Calculated properties

* TiLi2N2 in P-3m1: r2SCAN E_form -1.2 eV/atom
* AlInRb2F6 in Fm-3m: HSE06 E_form -3.0 eV/atom